When Rb3Ba10Cu2Nb15O50 (Pm) is calculated with r2SCAN, the shear modulus of elasticity is 46 GPa and the modulus of elasticity is 117 GPa.

When BeGaAlSiN4 (I-4) is calculated with r2SCAN, the shear modulus of elasticity is 148 GPa and the modulus of elasticity is 363 GPa.